Simulation summary

Q: What does GGA-PBEsol give for MoNi2Al in No. 123 (lattice parameters set to MoRu2Al values)?
A: The DOS near E_F (about ±0.2 eV) is 1.079 states/eV per atom and the average v_F is 3.166 10⁵ m/s.